Relaxed structures from a DFT study of interstitial H near the interface of Si3N4 on the polar faces of Al0.25Ga0.75N

They can include metastable forms and reference structures, such as a clean host or a free molecule. Learned potentials proposed many of the starting structures, and made any amorphous part.

A periodic cell (Al20Ga55H22N146Si50, charge -1), relaxed in HSE06:
293
Lattice="11.4786 0 0 -0.4415 11.4701 0 -0.3003 -0.2072 23.7841" pbc="T T T"
H 7.232 10.337 0.015
N 10.318 0.961 0.27
N 0.046 6.605 0.531
N 9.133 4.503 0.651
N 3.862 2.714 0.834
N 0.821 3.534 0.811
N 6.08 5.038 0.768
N 10.596 9.62 0.849
N 4.322 11.093 0.779
N 7.074 2.019 0.871
N 8.3 7.408 0.929
N 5.246 8.052 0.929
N 2.132 8.905 0.861
N 1.63 0.438 1.022
N 3.107 5.816 0.977
N 7.465 10.429 0.994
Al 9.276 10.927 1.247
Al 0.315 1.693 1.349
Ga 10.155 7.817 1.339
Ga 6.574 0.31 1.442
Ga 8.82 2.58 1.366
Ga 5.718 3.198 1.419
Ga 10.928 4.775 1.405
Ga 7.817 5.616 1.441
Ga 1.778 7.046 1.373
Al 0.843 10.199 1.442
Ga 3.359 0.905 1.456
Ga 2.595 4.095 1.451
Al 4.764 6.279 1.465
Ga 3.905 9.344 1.505
Ga 6.986 8.655 1.555
H 10.374 2.767 1.823
N 9.224 10.944 3.207
N 0.362 1.727 3.318
N 10.947 4.838 3.329
N 10.096 7.833 3.307
N 6.514 0.204 3.392
N 3.498 0.955 3.407
N 8.695 2.515 3.427
N 5.635 3.329 3.381
N 2.561 4.053 3.409
N 7.812 5.556 3.374
N 4.821 6.333 3.389
N 1.723 7.106 3.379
N 3.891 9.319 3.433
N 0.86 10.064 3.351
N 6.943 8.623 3.465
Ga 1.684 0.44 3.917
Ga 10.075 1.254 3.95
Al 3.031 5.824 3.917
Ga 10.536 9.651 3.919
Ga 6.944 2.01 3.993
Ga 3.884 2.759 3.999
Ga 0.786 3.503 3.963
Ga 9.181 4.287 3.986
Al 6.08 5.057 3.986
Ga -0.043 6.595 3.994
Ga 8.324 7.344 3.982
Al 5.211 8.082 4.021
Al 2.131 8.844 4.003
Ga 7.458 10.448 3.966
Ga 4.339 11.138 4.046
N 1.692 0.452 5.908
N 10.087 1.219 5.919
N 3.879 2.749 5.947
N 0.763 3.541 5.932
N 9.24 4.31 5.94
N 6.098 5.041 5.876
N 2.991 5.838 5.854
N 8.325 7.36 5.924
N 5.185 8.127 5.904
N 2.158 8.844 5.909
N 10.525 9.648 5.884
N 7.416 10.457 5.93
N 6.95 1.95 5.963
N -0.039 6.554 5.954
N 4.359 11.121 6.003
Ga 8.745 2.494 6.51
Ga 2.554 4.048 6.525
Al 10.975 4.798 6.533
Ga 7.862 5.561 6.511
Ga 4.763 6.318 6.517
Al 1.713 7.087 6.492
Ga 10.106 7.871 6.531
Ga 6.97 8.646 6.505
Al 3.885 9.359 6.529
Ga 0.823 10.141 6.545
Ga 9.204 10.913 6.55
Al 6.534 0.203 6.552
Ga 3.444 0.959 6.57
Ga 0.377 1.73 6.555
Ga 5.646 3.26 6.555
N 10.986 4.786 8.433
N 7.816 5.552 8.449
N 1.719 7.089 8.386
N 3.914 9.323 8.423
N 6.528 0.205 8.457
N 3.417 0.996 8.538
N 0.411 1.695 8.537
N 8.748 2.497 8.464
N 5.618 3.284 8.514
N 2.603 4.004 8.492
N 4.818 6.312 8.482
N 10.099 7.906 8.479
N 6.938 8.622 8.455
N 0.838 10.184 8.526
N 9.204 10.907 8.506
Ga 9.19 4.305 9.028
Ga -0.046 6.598 9.026
Ga 8.307 7.357 9.018
Al 5.216 8.085 9.031
Ga 10.08 1.232 9.107
Ga 6.972 1.994 9.092
Al 3.887 2.753 9.111
Ga 0.836 3.509 9.133
Al 6.097 5.031 9.06
Ga 3.014 5.81 9.092
Ga 2.146 8.851 9.109
Ga 7.421 10.401 9.092
Ga 4.301 11.127 9.072
Al 1.71 0.448 9.168
Ga 10.553 9.688 9.192
N 8.337 7.377 10.929
N 5.206 8.08 10.921
N 3.894 2.759 11.011
N 9.188 4.309 10.955
N 6.121 4.997 10.954
N 2.958 5.838 11.041
N -0.024 6.637 10.952
N 4.258 11.04 11.014
N 1.68 0.446 11.095
N 10.061 1.29 11.054
N 7.031 1.975 11.067
N 0.813 3.492 11.133
N 2.172 8.8 11.079
N 7.425 10.405 11.057
N 10.552 9.749 11.215
Ga 10.962 4.86 11.524
Ga 6.459 0.163 11.594
Al 0.346 1.703 11.645
Al 8.779 2.574 11.574
Ga 5.662 3.223 11.629
Ga 7.856 5.615 11.582
Ga 4.775 6.268 11.56
Ga 10.092 7.895 11.604
Ga 6.977 8.59 11.567
Al 3.92 9.258 11.602
Ga 3.468 0.96 11.71
Al 1.662 7.067 11.676
Ga 2.597 4.054 11.784
Ga 9.127 11.022 11.755
Ga 0.937 10.111 11.865
H 0.229 1.504 13.224
H 3.706 1.116 13.292
N 6.095 0.022 13.428
N 8.937 2.942 13.38
N 10.792 5.194 13.452
N 8.072 5.762 13.498
N 5.005 6.099 13.456
N 1.384 7.151 13.548
N 9.983 7.806 13.496
N 6.973 8.27 13.453
N 4.052 8.681 13.554
N 5.57 3.135 13.734
N 2.948 4.278 13.658
N 9.018 0.001 13.808
N 1.574 9.826 13.81
H 6.541 3.389 13.944
H -0.022 4.53 13.874
Si 9.149 4.56 13.928
H 4.256 9.614 13.945
Si 8.388 7.404 14.008
Si 5.483 7.609 14.042
Si -0.222 6.834 14.114
Si 4.548 4.648 14.215
H 0.455 2.648 14.3
Si 2.377 8.34 14.314
H 9.318 10.981 14.359
Si 5.611 1.351 14.457
Si 6.955 11.193 14.49
Si 8.842 1.723 14.563
N 0.557 3.388 15.003
Si 2.175 3.905 15.125
Si 0.903 10.603 15.104
N 7.265 1.389 15.151
N 1.534 0.805 15.368
N 10.679 10.652 15.516
N 9.202 4.311 15.594
N 3.372 2.745 15.703
N 8.457 7.851 15.712
N 4.662 0.476 15.769
N 10.107 1.837 15.753
N 5.683 7.655 15.751
N 6.585 10.179 15.787
N 4.7 4.838 15.944
N -0.392 6.784 15.862
Si 10.619 3.457 16.02
N 2.803 8.044 16.003
Si -0.091 0.808 16.124
Si 3.027 1.184 16.139
H 9.043 5.101 16.203
N 1.943 5.254 16.25
Si 7.029 8.589 16.29
Si 9.803 7.58 16.745
Si 4.368 7.932 16.745
N 1.284 10.023 16.74
Si 4.534 3.348 16.839
Si 5.268 10.869 16.779
H 6.418 2.062 16.928
Si 0.487 5.75 17.004
Si 3.436 5.398 17.053
Si -0.368 10.202 17.139
Si 2.504 9.161 17.445
N 4.236 9.579 17.369
N 11.066 4.216 17.457
N 5.69 2.367 17.577
H 6.811 6.06 17.694
N -0.141 0.319 17.84
N 2.591 1.362 17.78
N 10.302 8.914 17.774
N 9.401 6.431 17.939
N 4.051 6.706 17.946
N 6.834 0.125 18.029
N 7.073 8.77 18.002
N 3.497 4.01 18.053
H 2.038 0.626 18.189
N 0.602 6.748 18.434
H 8.732 2.15 18.495
Si 7.929 6.001 18.651
Si 7.362 10.364 18.728
Si 2.684 2.733 18.793
N 9.642 2.214 18.937
Si 10.053 3.894 18.894
Si 5.891 1.287 19.011
N 8.35 4.434 19.191
Si 10.568 6.515 19.227
N 2.109 8.845 19.178
Si 10.363 0.696 19.256
N 8.978 10.676 19.314
Si 10.106 9.304 19.474
Si 6.498 8.127 19.568
Si 4.27 6.279 19.669
N 4.981 -0.069 19.809
N 1.317 3.038 19.813
Si 1.599 7.267 19.786
N 10.931 4.975 19.918
N 3.841 2.284 19.956
N 5.419 4.904 20.017
N 2.562 5.864 20.116
N 7.498 6.867 20.098
N 4.89 7.924 20.116
N 6.405 2.485 20.227
N 9.894 7.783 20.156
N 6.634 9.752 20.164
N 2.146 0.321 20.344
Si 7.104 4.062 20.293
N -0.027 9.897 20.421
Si 1.717 10.066 20.418
Si 1.124 4.658 20.462
Si 4.899 3.368 20.615
Si 3.775 0.728 20.654
Si 4.78 9.738 20.654
N 10.995 0.947 20.942
Si 1.129 1.601 20.888
H -0.384 10.722 20.922
Si 8.698 7.384 21.319
H 0.143 8.216 21.341
N 0.693 7.359 21.389
N 3.136 9.892 21.516
Si 7.26 10.105 21.762
N 8.35 0.287 21.908
H 7.541 0.909 21.95
N 7.34 4.335 22.022
N 0.773 4.823 22.165
N 9.549 6.036 22.191
N 8.202 8.756 22.164
N 4.077 0.942 22.327
N 4.507 3.642 22.265
N 5.524 10.14 22.25
Si 9.818 1.193 22.372
N 1.678 2.29 22.375
N 10.107 3.017 22.408
H 5.451 6.136 22.391
Si -0.168 6.23 22.5
Si 8.953 4.41 22.689
Si 5.761 4.751 22.798
Si 4.056 10.831 22.814
Si 3.423 2.407 22.9
Si 0.373 3.34 22.889
H 1.894 8.691 23.625
H 10.275 9.423 23.611
H 7.951 7.364 23.703
H 4.977 7.894 23.695

A periodic cell (Al20Ga55H22N146Si50, net moment 1 μB), relaxed in HSE06:
293
Lattice="11.4786 0 0 -0.4415 11.4701 0 -0.3003 -0.2072 23.7841" pbc="T T T"
H 7.473 10.315 0.028
N 10.175 1.23 0.423
N 0.045 6.614 0.535
N 9.173 4.411 0.674
N 6.987 1.98 0.796
N 3.825 2.711 0.834
N 0.748 3.515 0.833
N 6.087 5.023 0.766
N 2.124 8.902 0.84
N 10.555 9.614 0.759
N 4.308 11.075 0.771
N 1.657 0.422 0.868
N 8.299 7.361 0.92
N 5.255 8.049 0.917
N 3.105 5.807 0.963
N 7.537 10.432 1.026
Ga 8.74 2.499 1.225
Ga 10.137 7.829 1.331
Ga 6.573 0.26 1.405
Al 0.369 1.672 1.352
Ga 5.687 3.189 1.398
Ga 10.953 4.864 1.395
Ga 7.83 5.567 1.444
Ga 1.789 7.05 1.373
Al 0.801 10.171 1.395
Al 9.349 10.983 1.355
Ga 3.398 0.898 1.46
Ga 2.574 4.097 1.458
Al 4.769 6.272 1.454
Ga 7.005 8.646 1.542
Ga 3.902 9.326 1.495
H 0.069 0.026 1.995
N 8.805 2.51 3.243
N 0.389 1.792 3.288
N 10.969 4.851 3.309
N 10.11 7.842 3.293
N 0.888 10.072 3.322
N 9.224 10.929 3.28
N 6.533 0.199 3.36
N 3.49 0.951 3.387
N 5.667 3.317 3.357
N 2.587 4.061 3.406
N 7.832 5.543 3.368
N 4.835 6.328 3.375
N 1.74 7.111 3.372
N 3.908 9.318 3.42
N 6.956 8.611 3.452
Ga 1.686 0.447 3.942
Ga 10.118 1.245 3.945
Ga 7.009 2.006 3.919
Ga 9.21 4.283 3.949
Al 3.051 5.832 3.921
Ga 10.562 9.647 3.936
Ga 3.908 2.759 3.992
Ga 0.816 3.542 3.979
Al 6.095 5.053 3.975
Ga -0.028 6.61 3.993
Ga 8.337 7.341 3.977
Al 5.227 8.077 4.013
Al 2.153 8.849 3.999
Ga 7.455 10.43 3.979
Ga 4.355 11.139 4.033
N 3.007 5.843 5.85
N 1.7 0.459 5.903
N 10.108 1.23 5.898
N 6.995 1.955 5.896
N 3.9 2.749 5.931
N 0.784 3.551 5.932
N 9.259 4.298 5.9
N 6.113 5.04 5.86
N -0.025 6.559 5.944
N 8.342 7.359 5.915
N 5.2 8.128 5.894
N 2.173 8.85 5.902
N 10.547 9.648 5.887
N 7.426 10.453 5.931
N 4.375 11.129 5.984
Al 6.554 0.212 6.534
Ga 8.768 2.497 6.513
Ga 5.676 3.255 6.532
Ga 2.578 4.054 6.528
Al 10.988 4.803 6.528
Ga 7.88 5.556 6.497
Ga 4.781 6.319 6.516
Al 1.729 7.092 6.493
Ga 10.119 7.872 6.536
Ga 6.982 8.642 6.508
Al 3.903 9.363 6.524
Ga 9.219 10.916 6.541
Ga 3.462 0.963 6.569
Ga 0.391 1.743 6.564
Ga 0.84 10.141 6.556
N 6.541 0.215 8.438
N 10.995 4.79 8.423
N 7.832 5.551 8.433
N 1.731 7.093 8.383
N 3.928 9.328 8.415
N 3.429 0.999 8.529
N 0.422 1.7 8.532
N 8.761 2.5 8.455
N 5.636 3.282 8.49
N 2.618 4.007 8.487
N 4.832 6.314 8.476
N 10.11 7.909 8.477
N 6.95 8.624 8.452
N 0.852 10.189 8.526
N 9.217 10.913 8.495
Ga 9.202 4.308 9.03
Ga -0.034 6.602 9.028
Ga 8.318 7.357 9.018
Al 5.227 8.087 9.031
Ga 10.092 1.234 9.11
Ga 6.985 1.998 9.093
Al 3.903 2.757 9.106
Ga 0.848 3.516 9.133
Al 6.111 5.031 9.051
Ga 3.027 5.814 9.093
Ga 2.16 8.855 9.112
Ga 7.432 10.407 9.085
Ga 4.316 11.131 9.067
Al 1.722 0.452 9.17
Ga 10.563 9.692 9.193
N 6.13 4.998 10.945
N 8.344 7.379 10.926
N 5.213 8.082 10.918
N 3.905 2.764 11.005
N 9.197 4.311 10.954
N 2.966 5.841 11.04
N -0.016 6.64 10.952
N 7.433 10.409 11.049
N 4.267 11.044 11.007
N 1.69 0.45 11.092
N 10.07 1.293 11.053
N 7.04 1.979 11.064
N 0.822 3.496 11.129
N 2.18 8.804 11.079
N 10.559 9.753 11.212
Ga 10.97 4.864 11.528
Ga 6.467 0.166 11.594
Al 0.356 1.707 11.647
Al 8.788 2.577 11.578
Ga 5.672 3.227 11.631
Ga 7.863 5.617 11.582
Ga 4.785 6.269 11.559
Ga 10.099 7.898 11.605
Ga 6.984 8.593 11.566
Al 3.928 9.262 11.603
Ga 3.478 0.964 11.706
Al 1.67 7.07 11.678
Ga 2.606 4.056 11.784
Ga 9.132 11.026 11.755
Ga 0.944 10.115 11.867
H 0.238 1.508 13.226
H 3.712 1.121 13.29
N 6.095 0.023 13.427
N 8.942 2.944 13.384
N 10.795 5.197 13.455
N 8.075 5.765 13.497
N 5.009 6.1 13.457
N 1.386 7.155 13.55
N 9.985 7.81 13.497
N 6.973 8.273 13.452
N 4.052 8.685 13.555
N 5.57 3.138 13.735
N 2.947 4.279 13.661
N 9.018 0.004 13.809
N 1.571 9.832 13.815
H -0.02 4.533 13.879
Si 9.151 4.564 13.93
H 4.259 9.617 13.947
H 6.539 3.392 13.951
Si 8.389 7.407 14.008
Si 5.483 7.611 14.042
Si -0.221 6.838 14.116
Si 4.546 4.651 14.218
H 0.449 2.649 14.308
Si 2.377 8.346 14.315
H 9.316 10.983 14.361
Si 5.608 1.353 14.456
Si 6.954 11.195 14.491
Si 8.84 1.726 14.569
N 0.553 3.39 15.011
Si 2.171 3.908 15.127
Si 0.896 10.606 15.11
N 7.261 1.391 15.153
N 1.526 0.807 15.38
N 10.672 10.655 15.529
N 9.202 4.316 15.597
N 3.366 2.747 15.709
N 8.456 7.854 15.714
N 4.657 0.478 15.771
N 10.1 1.84 15.767
N 5.681 7.656 15.754
N 6.582 10.182 15.789
N 4.694 4.84 15.95
N -0.394 6.788 15.867
Si 10.615 3.46 16.027
N 2.801 8.049 16.006
Si -0.098 0.811 16.135
Si 3.022 1.186 16.145
H 9.038 5.106 16.204
N 1.938 5.256 16.255
Si 7.027 8.591 16.29
Si 9.798 7.583 16.748
Si 4.366 7.934 16.747
N 1.278 10.024 16.748
Si 4.527 3.35 16.845
Si 5.263 10.871 16.777
H 6.406 2.06 16.928
Si 0.483 5.753 17.007
Si 3.431 5.399 17.057
Si -0.372 10.201 17.148
Si 2.502 9.164 17.445
N 4.235 9.581 17.377
N 11.061 4.218 17.469
N 5.681 2.366 17.582
H 6.803 6.056 17.699
N 2.586 1.363 17.789
N 10.292 8.917 17.786
N -0.15 0.317 17.858
N 9.394 6.434 17.944
N 6.833 0.127 18.032
N 4.045 6.708 17.952
N 7.072 8.772 18.005
N 3.489 4.012 18.063
H 2.026 0.628 18.191
N 0.595 6.751 18.44
H 8.739 2.15 18.51
Si 7.923 5.999 18.653
Si 7.357 10.365 18.728
Si 2.668 2.737 18.798
Si 10.054 3.896 18.907
Si 5.896 1.286 19.011
N 9.641 2.215 18.97
N 8.348 4.436 19.203
Si 10.561 6.519 19.229
N 2.101 8.849 19.183
Si 10.354 0.69 19.27
N 8.966 10.677 19.346
Si 10.098 9.303 19.484
Si 6.49 8.13 19.567
Si 4.263 6.284 19.672
N 4.97 -0.058 19.811
N 1.295 3.037 19.826
Si 1.595 7.27 19.787
N 10.925 4.984 19.933
N 3.805 2.3 19.985
N 5.413 4.912 20.032
N 2.554 5.866 20.125
N 7.489 6.868 20.102
N 4.884 7.93 20.12
N 6.388 2.491 20.227
N 9.888 7.781 20.169
N 6.625 9.759 20.164
Si 7.096 4.061 20.296
N 2.128 0.324 20.357
N -0.036 9.895 20.434
Si 1.708 10.067 20.419
Si 1.119 4.664 20.467
Si 4.886 3.372 20.615
Si 4.771 9.745 20.649
Si 3.761 0.736 20.654
Si 1.117 1.604 20.901
H -0.395 10.707 20.949
N 10.976 0.943 20.989
Si 8.683 7.385 21.319
H 0.14 8.223 21.349
N 0.688 7.366 21.399
N 3.128 9.893 21.516
Si 7.244 10.101 21.761
N 8.352 0.288 21.991
N 7.34 4.33 22.034
N 0.771 4.829 22.181
N 9.538 6.041 22.215
N 8.187 8.755 22.169
H 7.546 0.838 22.302
N 4.053 0.939 22.334
N 4.5 3.643 22.273
N 5.519 10.15 22.25
Si 9.788 1.27 22.357
N 1.655 2.29 22.397
N 10.1 3.05 22.362
H 5.451 6.139 22.4
Si -0.171 6.238 22.494
Si 8.953 4.414 22.685
Si 5.756 4.75 22.795
Si 4.045 10.827 22.802
Si 3.412 2.412 22.895
Si 0.357 3.35 22.892
H 10.138 9.361 23.528
H 1.897 8.672 23.605
H 7.948 7.311 23.695
H 4.984 7.894 23.682
